According to mBEEF, Pd2V [Immm] has a density of states N(E) averaged over approximately EF ± 0.2 eV of 0.798 states/eV per atom and a ⟨vF⟩ of 4.095 10⁵ m/s.